Simulation summary

DD-RSH-CAM gives B substituting for O in cubic scandia (remark: this charge state isn't settled) a nearest-neighbour B–Sc distance, charge state -3 of 2.12 Å and a boron displacement from the lattice site in the -3 charge state of 0.33 Å.